First-principles data

crystal & system & theory & remark & log10(r$_{net}$ / s⁻¹) per site at 150 °C, competing reactions neglected & log10(r$_{net}$ / s⁻¹) per site at 250 °C, competing reactions neglected & log10(r$_{net}$ / s⁻¹) per site at 350 °C, competing reactions neglected \\
\hline
methylated a-SiO$_2$ (SiOCH model) with 2.8 Si-CH$_3$ and 1.4 OH per nm² & reaction Ru(tmm)(CO)3 → Ru(tmm)(CO)2* + CO (Ru(tmm)(CO)3 = tricarbonyl(trimethylenemethane)ruthenium) at a full inhibitor layer of butanoic acid (bound by nPrCOOH + OH* → C4H7O2* + H2O; 0.7 per nm²), 1.45 nm² cell, gas at 10 Pa & transition-state theory on optB88-vdW//r2SCAN+rVV10 & not checked against measurements; an unconfirmed saddle; one patch of a glass that a learned potential made; the slab may have a lower form; with estimated vibrations & -12.5 & -10.2 & -8.6 \\